Simulation summary

r2SCAN ΔSCF on r2SCAN+rVV10 geometries gives a surface Co atom (bonded to 9 Co, and to Cl and Hf of the adsorbate; 0.1 Å above the adsorbate-free surface's top heavy atom; one of 2 alike) beside intact adsorbed HfCp2Cl2 on bare Co(0001) (coverage 1.19 per nm²) (remark: its lab check passed, but had no case like this; about the mean of a spin-split line) a ΔBE(Co 2p3/2) vs. the substrate peak of -0.13 eV, a Co 2p3/2 initial-state shift vs. the substrate line of -0.16 eV and a Co 2p3/2 core-level shift from the substrate line (final-state part only) of 0.03 eV.